Calculated properties

Crystal, Space group, System, Functional, Volume in the local-density approximation [Å3/atom], E_form calculated within the LDA [eV per atom]
Y2BiAs, "R-3m, No. 166", compare: mixture, LDA, 26.10, -1.297